First-principles data

monoclinic La3SbO3 (C2/m), point defect N_O, Wyckoff position 4i (0.34, 0, 0.99), at the chemical potential limit that most favours the defect by r²SCAN with HSE06 band edges → E_form at the VBM (q = 0) 0.03 eV, E_form at the VBM (q = -1) 0.04 eV
tetragonal Cu2InBSe4 (I-4), point defect In_Cu, multiplicity 2, Wyckoff letter c, fractional position 0, 0.5, 0.25 by DD-RSH-CAM (remark: further charges may be stable) → (+2/0) charge transition level above the VBM 1.29 eV, (+2/0) charge transition level below the CBM 0.83 eV, (0/-2) charge transition level above the VBM 2.09 eV, (0/-2) charge transition level below the CBM 0.03 eV
trigonal Rb3Ag2HgCl9 (P-3m1) by r²SCAN+rVV10 → Vzz(Hg) -0.95 ×10²¹ V/m², EFG asymmetry (Hg) 0.00, Hg quadrupolar coupling constant CQ (absolute value) 8.92 MHz, highest NQR transition frequency for Hg 4.46 MHz
tetragonal SrLa2Bi2 (P4/mbm) by r²SCAN+rVV10 → La quadrupolar coupling constant CQ (absolute value) 37.5 MHz, highest NQR transition frequency for La 7.63 MHz, Vzz(Bi) -2.16 ×10²¹ V/m², EFG asymmetry (Bi) 0.66, Bi quadrupolar coupling constant CQ (absolute value) 22.0 MHz, highest NQR transition frequency for Bi 3.53 MHz
triclinic C10H8MnN14 (P-1) by r²SCAN + spin-orbit coupling → MCA constant 0.0086 MJ/m³, E_MCA 0.020 meV per magnetic atom
glassy Al42.86N14.29O42.86, point defect Ag_i, mean across sites by HSE06 (remark: this method missed its lab check in oxides; a learned potential made the glass; only 3 of 6 sites gave a value) → E_vert(+2→+1) referenced to the valence band maximum 1.74 eV, E_CBM − ε_vert(+2→+1) 2.89 eV
CrRhIr (I4mm) by r²SCAN + spin-orbit coupling → m_orb(Ir) for M ∥ [1 −1 0] 0.007 Bohr magnetons, m_orb(Ir) for M ∥ [110] 0.037 Bohr magnetons
Ti3O3N2 (Cm), interstitial Ti by r²SCAN with HSE06 band edges → (+3/+2) charge transition level below the CBM 0.63 eV
TiFePtZn (F-43m) by r2SCAN → density of states at the Fermi level 0.32 per eV per atom, band-structure Sommerfeld coefficient γ_band 3.04 mJ/(mol K²)
orthorhombic TiV5Fe6 (Cmmm) by r²SCAN + spin-orbit coupling → orbital moment of Ti for a-axis magnetisation -0.023 Bohr magnetons, orbital moment μL of Ti for spins parallel to the c axis -0.023 Bohr magnetons
monoclinic LaScGe2O7 (C2) by r2SCAN → rms displacement u_rms of La along [100] at T = 298 K 0.071 Å, rms displacement of La along the b axis at 298 K 0.072 Å, rms thermal displacement of La atoms parallel to c at 298 K 0.098 Å, rms displacement u_rms of Sc along [100] at T = 298 K 0.065 Å, rms displacement of Sc along the b axis at 298 K 0.072 Å, rms thermal displacement of Sc atoms parallel to c at 298 K 0.074 Å
rhombohedral BaIr2PdGa4 (R-3m) by r2SCAN → Vzz(Ir) 2.02 ×10²¹ V/m², EFG asymmetry (Ir) 0.00